r²SCAN+D3(BJ) run on Sb2Se2BrCl (Cm) finished: hole conductivity effective mass (directional harmonic mean) = 0.900 m_e, highest Γ-point phonon frequency of the simulation cell = 230.3 cm-1, excess enthalpy over a mechanical mixture of P63mc SbSeCl and P63mc SbSeBr = 1.441 meV atom⁻¹
HSE run on Ni3Ag (Pm-3m), lattice parameters set to Ni3In values finished: wavenumber of the lowest-lying optical phonon at the Brillouin zone centre (negative if imaginary) = 140.4 cm-1
HSE run on BaPt2Zn2 (I4/mmm), +2.25% [100]/[001] shear strain finished: calculated band gap = 0.0 eV
TM run on Ru7Pt (Fmm2) finished: density of states N(E) averaged over approximately EF ± 0.2 eV = 0.876 states/eV per atom